low-density a-InGaZnO<sub>4</sub> (ρ = 4.75 g/cm³), O atom (bonded to 2 In and 1 Ga; 2.92 Å from the defect) at interstitial H (charge -1; as a hydroxyl; nearest metals In at 2.6 Å, Zn at 2.7 Å, In at 2.7 Å, Ga at 3.0 Å and Ga at 3.1 Å) | r2SCAN (remark: such values missed their lab check; a learned potential made the glass; metals trap two of the electrons, and in HSE06 such forms are almost never as stable as charge +1) | NQCC C_Q for ¹⁷O: 5.09 MHz | quadrupolar asymmetry parameter η<sub>Q</sub>: 0.24